Th diffusion along the coherent interface of Ir(111) with Ru(0001), commensurate 1:1 supercell, rotated 0°, with Ru strained 0.5%/0.5% by RPBE (remark: the same calculation in r2SCAN missed its lab check; an idealized interface) => energy barrier for migration along [-101] of the pair formed by Th on an Ir site and an Ir vacancy 2.43 eV, energy barrier for migration along [1-21] of the pair formed by Th on an Ir site and an Ir vacancy 2.43 eV